Simulation summary

crystal & space group & system & theory & remark & result \\
\hline
amorphous ternary oxide containing gallium and zinc in a mole ratio of 1 to 5 & - & Zn atom (with a share of the trapped electrons; neighbours O at 1.95 and 2.13 Å; H at 1.64 Å; nearest metal Zn at 2.40 Å; 1.6 Å from the defect) at an O vacancy holding one H (charge -1; as H on metal; the missing O was bonded to 1 Ga and 3 Zn; nearest metals Zn at 1.6 Å, Zn at 2.2 Å, Zn at 2.2 Å, Ga at 2.3 Å and Zn at 3.3 Å) & LAK ΔSCF on r²SCAN geometries & not checked against measurements; a learned potential made the glass; it may ionize in a larger cell; metals trap two of the electrons, and in HSE06 such forms are almost never as stable as charge +1; without the cell's charged background, about 0.2 eV higher per unit of positive charge & core-electron binding energy shift ΔCEBE of Zn 2p from the Zn mean in the defect-free film 0.09 eV \\
amorphous indium gallium zinc oxide with an atomic ratio of In:Ga:Zn = 2:1:3 & - & Zn atom (with a share of the trapped electrons; neighbours O at 2.01, 2.05 and 2.17 Å; nearest metal In at 2.77 Å; 4.71 Å from the defect) at interstitial H (charge -1; as a hydroxyl; nearest metals Zn at 2.2 Å, In at 2.4 Å, In at 2.6 Å, Zn at 2.7 Å and Zn at 2.8 Å) & LAK ΔSCF on r²SCAN geometries & not checked against measurements; a learned potential made the glass; it may ionize in a larger cell; metals trap two of the electrons, and in HSE06 such forms are almost never as stable as charge +1; without the cell's charged background, about 0.2 eV higher per unit of positive charge & core-electron binding energy shift ΔCEBE of Zn 2p from the Zn mean in the defect-free film -0.43 eV \\
zinc-blende ZnS & F$\bar{4}$3m, cubic & Au$_{Zn}$, charge -1, atom: Zn with 4 S at 2.28 to 2.35 Å, 3.8 Å from the defect & PBEsol ΔSCF on r²SCAN geometries & such values missed their lab check, which had only other elements & ΔBE(Zn 2p) vs. defect-free bulk -0.47 eV \\
amorphous indium gallium zinc oxide with an atomic ratio of In:Ga:Zn = 1:1:4 & - & Zn atom (neighbours O at 1.84, 1.85 and 1.96 Å; nearest metal Zn at 2.77 Å; 3.69 Å from the defect) at an O vacancy (charge +2; the missing O was bonded to 1 Ga and 3 Zn; nearest metals Ga at 1.8 Å, Zn at 2.0 Å, Zn at 2.3 Å, Zn at 2.5 Å and Ga at 2.9 Å) & r²SCAN ΔSCF & not checked against measurements; a learned potential made the glass; without the cell's charged background, about 0.2 eV higher per unit of positive charge & core-electron binding energy shift ΔCEBE of Zn 2p from the Zn mean in the defect-free film 0.77 eV \\
alpha-GaN & - & In$_{Ga}$-Zn$_{Ga}$, charge -1, atom: Zn with 4 N at 2.00 to 2.02 Å, part of the defect & HSE06 ΔSCF on r²SCAN geometries & such values missed their lab check, which had only other elements & Zn 2p XPS chemical shift vs. Zn on the Ga site (q = -1) -0.01 eV \\
InGaZnO$_4$ quenched into the amorphous state at 3 K ps⁻¹ & - & Zn atom (neighbours O at 1.89, 2.00 and 2.07 Å; H at 1.56 Å; nearest metal Zn at 2.71 Å; 1.56 Å from the defect) at an O vacancy holding one H (charge -1; as H on metal; the missing O was bonded to 2 In and 1 Zn; nearest metals In at 1.8 Å, In at 1.9 Å, Zn at 2.2 Å, Ga at 3.3 Å and Zn at 3.5 Å) & HSE06 ΔSCF on r²SCAN geometries & not checked against measurements; a learned potential made the glass; it may ionize in a larger cell; metals trap two of the electrons, and in HSE06 such forms are almost never as stable as charge +1; without the cell's charged background, about 0.2 eV higher per unit of positive charge & core-electron binding energy shift ΔCEBE of Zn 2p from the Zn mean in the defect-free film 0.05 eV \\
amorphous Al2O3 on amorphous InGaZn4O7 & - & Zn atom (bonded to 4 O at 1.94 to 2.14 Å; 2.8 Å from the defect's centre; 0.4 Å into the amorphous InGaZn4O7 from the interface) at an O vacancy with added F (charge +1; 1.0 Å into the amorphous InGaZn4O7 from the interface) in a stack & HSE06 ΔSCF & atoms' shifts narrowly missed their lab check; one small model of the interface; includes a wider rearrangement of the stack & Zn 2p CLS vs. mean BE inside defect-free a-InGaZn$_4$O$_7$ 1.18 eV \\
amorphous ternary oxide containing gallium and zinc in a mole ratio of 5 to 1 & - & Zn atom (with a share of the trapped electrons; neighbours O at 2.00, 2.04 and 2.13 Å; nearest metal Ga at 2.60 Å; 1.6 Å from the defect) at an O vacancy (charge 0; the missing O was bonded to 1 Ga and 2 Zn; nearest metals Ga at 1.5 Å, Zn at 1.6 Å, Zn at 2.5 Å, Ga at 3.2 Å and Ga at 3.5 Å) & LAK ΔSCF on r²SCAN geometries & not checked against measurements; a learned potential made the glass & core-electron binding energy shift ΔCEBE of Zn 2p from the Zn mean in the defect-free film 0.02 eV \\
amorphous ternary oxide containing indium and zinc in a mole ratio of 1 to 3 & - & nearest metal to an H on metal at an O vacancy holding two H (charge 0) & HSE06 ΔSCF on r²SCAN geometries & not checked against measurements; a learned potential made the glass; some sites include a lasting rearrangement of the glass & ΔE$_B$(Zn 2p) relative to the Zn average in the defect-free film (mean of 11 sites where the atom is Zn) 0.16 eV; lower end of the range of Zn 2p binding-energy shifts ΔE$_b$ at 11 Zn sites (zero at the Zn mean of the film without defects) -0.33 eV; E$_b$(Zn 2p, highest of 11 Zn sites) − E$_b$(Zn 2p, defect-free film mean) 0.49 eV; Zn 2p ΔBE spread (1σ over the 11 selected sites that are Zn) 0.21 eV \\
amorphous ternary oxide containing gallium and zinc in a mole ratio of 1 to 2 & - & Zn atom (neighbours O at 1.97, 2.02, 2.03 and 2.10 Å; nearest metal Ga at 2.86 Å; 3.79 Å from the defect) at an O vacancy (charge +2; the missing O was bonded to 1 Ga and 3 Zn; nearest metals Ga at 2.1 Å, Zn at 2.4 Å, Zn at 2.4 Å, Zn at 2.6 Å and Zn at 3.3 Å) & r²SCAN ΔSCF & not checked against measurements; a learned potential made the glass; includes a lasting rearrangement of the glass; without the cell's charged background, about 0.2 eV higher per unit of positive charge & core-electron binding energy shift ΔCEBE of Zn 2p from the Zn mean in the defect-free film 0.31 eV \\
amorphous HfO2 on amorphous InGaZn4O7 & - & Zn atom (bonded to 4 O at 1.93 to 2.03 Å; 2.7 Å from the defect's centre; 0.3 Å into the amorphous HfO2 from the interface) at an O vacancy (charge +2; 2.0 Å into the amorphous InGaZn4O7 from the interface) in a stack & HSE06 ΔSCF & atoms' shifts narrowly missed their lab check; one small model of the interface; includes a wider rearrangement of the stack; atoms move off their sites; includes this model's interface dipole & Zn 2p CLS vs. mean BE inside defect-free a-InGaZn$_4$O$_7$ 0.30 eV \\
amorphous ternary oxide containing indium and zinc in a mole ratio of 1 to 5 & - & Zn atom (neighbours O at 1.89 and 1.89 Å; H at 1.60 Å; nearest metal Zn at 2.81 Å; 1.6 Å from the defect) at an O vacancy holding two H (charge 0; as two H on metals; the missing O was bonded to 2 In and 2 Zn; nearest metals Zn at 1.9 Å, In at 2.2 Å, In at 2.5 Å, Zn at 2.7 Å and Zn at 3.6 Å) & LAK ΔSCF on r²SCAN geometries & not checked against measurements; a learned potential made the glass & core-electron binding energy shift ΔCEBE of Zn 2p from the Zn mean in the defect-free film 0.96 eV \\
amorphous ternary oxide containing indium and zinc in a mole ratio of 5 to 1 & - & Zn atom (neighbours O at 1.95, 1.97, 2.01 and 2.02 Å; nearest metal Zn at 3.01 Å; 2.14 Å from the defect) at an O vacancy (charge +2; the missing O was bonded to 1 In and 2 Zn; nearest metals Zn at 2.0 Å, Zn at 2.1 Å, In at 2.3 Å, Zn at 3.2 Å and In at 3.6 Å) & LAK ΔSCF on r²SCAN geometries & not checked against measurements; a learned potential made the glass; without the cell's charged background, about 0.2 eV higher per unit of positive charge & core-electron binding energy shift ΔCEBE of Zn 2p from the Zn mean in the defect-free film 0.59 eV \\
ZB GaAs & - & S$_{As}$-Zn$_{Ga}$, charge 0, atom: Zn with 3 As at 2.43 Å and 1 S at 2.50 Å, part of the defect & PBEsol ΔSCF on r²SCAN geometries & such values missed their lab check, which had only other elements; one k-point can split like atoms by about 0.3 eV & Zn 2p XPS chemical shift vs. Zn on the Ga site (q = -1) 0.48 eV \\
amorphous ternary oxide containing gallium and zinc in a mole ratio of 1 to 1 & - & nearest metal to an H on metal at interstitial H (charge -1) & r²SCAN ΔSCF & not checked against measurements; a learned potential made the glass; without the cell's charged background, about 0.2 eV higher per unit of positive charge; some sites aren't minima in HSE06; some sites include a lasting rearrangement of the glass; most sites probably have a lower form & ΔE$_B$(Zn 2p) relative to the Zn average in the defect-free film (mean of 25 sites where the atom is Zn) -0.05 eV; lower end of the range of Zn 2p binding-energy shifts ΔE$_b$ at 25 Zn sites (zero at the Zn mean of the film without defects) -0.55 eV; E$_b$(Zn 2p, highest of 25 Zn sites) − E$_b$(Zn 2p, defect-free film mean) 0.54 eV; Zn 2p core-level binding energy shift relative to the Zn average in the defect-free film, averaged over the 17 sites bonded to 3 O and 1 H 0.05 eV; Zn 2p core-level binding energy shift relative to the Zn average in the defect-free film, averaged over the 8 sites bonded to 4 O and 1 H -0.26 eV \\
amorphous In-Ga-Zn oxide (In:Ga:Zn = 3:1:1) & - & Zn atom (with a share of the trapped electrons; neighbours O at 2.00, 2.02 and 2.07 Å; nearest metal In at 2.60 Å; 4.19 Å from the defect) at interstitial H (charge -1; as a hydroxyl; nearest metals Zn at 2.4 Å, In at 2.6 Å, Ga at 2.6 Å, In at 2.7 Å and In at 2.9 Å) & HSE06 ΔSCF on r²SCAN geometries & not checked against measurements; a learned potential made the glass; metals trap two of the electrons, and in HSE06 such forms are almost never as stable as charge +1; includes a lasting rearrangement of the glass; without the cell's charged background, about 0.2 eV higher per unit of positive charge & core-electron binding energy shift ΔCEBE of Zn 2p from the Zn mean in the defect-free film 0.15 eV \\
amorphous indium gallium zinc oxide with an atomic ratio of In:Ga:Zn = 5:1:6 & - & Zn atom (neighbours O at 1.91, 1.95 and 2.04 Å; H at 1.60 Å; nearest metal In at 2.86 Å; 1.6 Å from the defect) at an O vacancy holding one H (charge -1; as H on metal; the missing O was bonded to 3 In and 1 Zn; nearest metals Zn at 1.7 Å, In at 1.9 Å, In at 2.7 Å, Zn at 3.1 Å and In at 3.2 Å) & LAK ΔSCF on r²SCAN geometries & not checked against measurements; a learned potential made the glass; metals trap two of the electrons, and in HSE06 such forms are almost never as stable as charge +1; without the cell's charged background, about 0.2 eV higher per unit of positive charge & core-electron binding energy shift ΔCEBE of Zn 2p from the Zn mean in the defect-free film 0.42 eV \\
amorphous In-Zn oxide (In:Zn = 1:2) & - & Zn atom (neighbours O at 1.92, 1.92 and 1.94 Å; nearest metal Zn at 2.86 Å; 2.52 Å from the defect) at an O vacancy (charge +2; the missing O was bonded to 1 In and 3 Zn; nearest metals Zn at 2.0 Å, Zn at 2.1 Å, Zn at 2.5 Å, In at 2.8 Å and In at 2.9 Å) & HSE06 ΔSCF on r²SCAN geometries & not checked against measurements; a learned potential made the glass; includes a lasting rearrangement of the glass; without the cell's charged background, about 0.2 eV higher per unit of positive charge & core-electron binding energy shift ΔCEBE of Zn 2p from the Zn mean in the defect-free film 0.88 eV \\
amorphous InGaZnO$_4$ capped with amorphous SiO$_2$ & - & Zn atom (bonded to 1 N at 1.91 Å and 3 O at 1.92 to 2.08 Å; bonded to the added N; 0.5 Å into the amorphous InGaZnO4 from the interface) at an O vacancy with added N (charge +1; 0.3 Å into the amorphous InGaZnO4 from the interface) in a stack & r²SCAN ΔSCF on HSE06 geometries & atoms' shifts narrowly missed their lab check; one small model of the interface; includes a wider rearrangement of the stack & Zn 2p core-level shift relative to the same atom in the defect-free structure 0.38 eV \\
amorphous indium gallium zinc oxide with an atomic ratio of In:Ga:Zn = 3:2:1 & - & Zn atom (neighbours O at 1.90, 2.05 and 2.08 Å; H at 1.66 Å; nearest metal Zn at 2.81 Å; 1.66 Å from the defect) at an O vacancy holding one H (charge -1; as H on metal; the missing O was bonded to 1 In, 1 Ga and 1 Zn; nearest metals In at 1.9 Å, Ga at 2.0 Å, Zn at 2.4 Å, In at 2.5 Å and Ga at 3.0 Å) & r²SCAN ΔSCF & not checked against measurements; a learned potential made the glass; it may ionize in a larger cell; metals trap two of the electrons, and in HSE06 such forms are almost never as stable as charge +1; includes a lasting rearrangement of the glass; without the cell's charged background, about 0.2 eV higher per unit of positive charge & core-electron binding energy shift ΔCEBE of Zn 2p from the Zn mean in the defect-free film 0.44 eV \\
amorphous In-Ga-Zn oxide (In:Ga:Zn = 1:3:2) & - & metal with a share of the trapped electrons at an O vacancy (charge 0) & HSE06 ΔSCF on r²SCAN geometries & not checked against measurements; a learned potential made the glass; some sites include a lasting rearrangement of the glass & ΔE$_B$(Zn 2p) relative to the Zn average in the defect-free film (mean of 7 sites where the atom is Zn) -0.05 eV; lower end of the range of Zn 2p binding-energy shifts ΔE$_b$ at 7 Zn sites (zero at the Zn mean of the film without defects) -0.39 eV; E$_b$(Zn 2p, highest of 7 Zn sites) − E$_b$(Zn 2p, defect-free film mean) 0.21 eV; Zn 2p ΔBE spread (1σ over the 7 selected sites that are Zn) 0.21 eV \\
bixbyite In$_2$O$_3$ & Ia$\bar{3}$, cubic & Sn$_{In}$-Zn$_{In}$, charge 0, on the In site with 6 O at 2.13 to 2.23 Å and the In site with 6 O at 2.18 Å, atom: Zn with 6 O at 2.05 to 2.41 Å, part of the defect & PBEsol ΔSCF on r²SCAN geometries & such values missed their lab check, which had only other elements & Zn 2p XPS chemical shift vs. Zn on the In site (q = -1) 0.49 eV \\
amorphous indium gallium zinc oxide with an atomic ratio of In:Ga:Zn = 1:3:6 & - & metal atom (of those within 4 Å) whose 1s level changes most at an O vacancy (charge +2) & HSE06 ΔSCF on r²SCAN geometries & not checked against measurements; a learned potential made the glass; without the cell's charged background, about 0.2 eV higher per unit of positive charge; some sites aren't minima in HSE06; some sites include a lasting rearrangement of the glass & ΔE$_B$(Zn 2p) relative to the Zn average in the defect-free film (mean of 24 sites where the atom is Zn) 0.71 eV; lower end of the range of Zn 2p binding-energy shifts ΔE$_b$ at 24 Zn sites (zero at the Zn mean of the film without defects) -0.56 eV; E$_b$(Zn 2p, highest of 24 Zn sites) − E$_b$(Zn 2p, defect-free film mean) 1.42 eV; average Zn 2p binding energy shift of the 17 Zn atoms coordinated by 3 O, with respect to the Zn average in the defect-free film 0.89 eV; average Zn 2p binding energy shift of the 7 Zn atoms coordinated by 4 O, with respect to the Zn average in the defect-free film 0.27 eV \\
amorphous ternary oxide containing indium and zinc in a mole ratio of 1 to 1 & - & Zn atom (neighbours O at 1.88, 1.90 and 1.91 Å; nearest metal Zn at 2.70 Å; 2.88 Å from the defect) at interstitial H (charge +1; as a hydroxyl; nearest metals Zn at 2.5 Å, Zn at 2.5 Å, In at 2.6 Å, Zn at 2.9 Å and Zn at 2.9 Å) & r²SCAN ΔSCF & not checked against measurements; a learned potential made the glass; without the cell's charged background, about 0.2 eV higher per unit of positive charge & core-electron binding energy shift ΔCEBE of Zn 2p from the Zn mean in the defect-free film 0.77 eV \\